a-InGaZnO4 (cooling rate 270 K/ps), Ga atom (neighbours O at 1.82, 1.84, 1.87 and 1.94 Å; nearest metal Zn at 3.15 Å), defect-free, quenched sample 7 by LAK ΔSCF on r2SCAN geometries (remark: not checked against measurements; a learned potential made the glass) => Ga 2p core-level binding energy shift relative to the Ga average in the defect-free film 0.04 eV